Calculated properties

MoOF2 (Immm) was studied in r2SCAN+U+rVV10, where its shear modulus μ equals 44.3 GPa, its E-modulus equals 112 GPa, its ν equals 0.27, its crystal density equals 4.81 g/cm3, its bulk modulus equals 45.9 GPa and its universal anisotropy equals 19.